Calculated properties

Within HSE06 ΔSCF on r²SCAN+rVV10 geometries, a surface Ga atom (bonded to 5 O, and to O of the adsorbate; 1.8 Å below the adsorbate-free surface's top heavy atom) beside the adsorbed product of the step O-GaMe2* + N2O → O-GaMe(OMe)* + N2 (earlier: GaMe3 binds at O-H and loses Me as CH4) on hydroxylated (010) face of beta-Ga2O3 bearing 5.8 terminal and 5.8 bridging OH groups per square nanometer (adsorption density 0.73 nm⁻²) (remark: its lab check passed, but had no case like this; the product may have lower forms) is found to have a binding energy offset of the gallium 2p3/2 photoemission peak from the substrate's own peak of -0.15 eV.
Within PBEsol ΔSCF on r²SCAN+rVV10 geometries, a surface Ga atom (bonded to 3 N, and to O of the adsorbate; level with the adsorbate-free surface's top heavy atom) beside intact adsorbed O2 on bare GaN(10-10) (coverage 1.01 per nm²) (remark: its lab check passed, but had no case like this) is found to have a binding energy offset of the gallium 2p3/2 photoemission peak from the substrate's own peak of 0.45 eV.